HSE06 gives an O vacancy with added F near the interface of orthorhombic Hf0.5Zr0.5O2(100) on amorphous SiO2 (0.3 Å into the orthorhombic Hf0.5Zr0.5O2 from interface 2) (remark: one site in one model; shallow levels aren't counted; the defect moves or rebonds away from this site; includes a wider rearrangement of the stack) a stable charge across the gap of orthorhombic Hf0.5Zr0.5O2 of 1 e.